Calculated properties

Calculations on In6Ag7 (R-3m) with r2SCAN+D4 yield a volume of 20 Å³/atom.